wurtzite GaN, P$_{\mathrm{N}}$-Ge$_{\mathrm{Ga}}$ complex, charge +1, Cs symmetry by r²SCAN => bond length r(P–Ge) in the defect centre 2.173 angstrom, net spin magnetic moment 0 μ_B